DFT results

Within rev-vdW-DF2, the reaction Zn(C2H5)Cl* → Zn(C2H5)* + Cl* on Mo(110) (remark: this method missed its lab check; no saddle, as the path falls straight to the products; a reactant or product has no intact minimum) is found to have a highest energy on the proposed pathway, relative to the vapour-phase reactant of -1.64 eV.

the decomposition of surface-bound RuO4 to surface-bound RuO3 and O on Ru(0001) with 7.9 coadsorbed H atoms per nm² (1.02 nm² cell) was studied in RPBE//rev-vdW-DF2 (remark: no saddle, as the path falls straight to the products; the top lies below the separated reactants or products), where its highest energy on the proposed pathway, relative to the vapour-phase reactant equals -2.57 eV.

Within RPBE//rev-vdW-DF2, the surface reaction RhH(PF3)4_ads → RhH(PF3)3_ads + PF3_ads over Rh(111) (remark: no saddle was found on the path) is found to have a highest energy on the proposed pathway, relative to the vapour-phase reactant of 1.43 eV.

the reaction Al(CH3CH(CH2)CH3)3* → Al(CH3CH(CH2)CH3)2* + CH3CH(CH2)CH3* on Al/Ni-terminated NiAl(110) precovered with 21.9 Ni per nm² (1.64 nm² cell) was studied in RPBE//rev-vdW-DF2 (remark: the program warned about an electronic state; no saddle, as the path falls straight to the products; a reactant or product has no intact minimum), where its highest energy on the proposed pathway, relative to the vapour-phase reactant equals -0.51 eV.